Calculations on Al1 Cl1 O1 (space group Pmmn) (geometry from r2SCAN plus rVV10 nonlocal correlation) with RPA yield an atomisation energy per atom of 4.99 eV atom⁻¹. With RPA, we obtain for FeB-type TiSi (space group Pnma) (on the r2SCAN structure) an atomisation energy per atom of 5.22 eV atom⁻¹.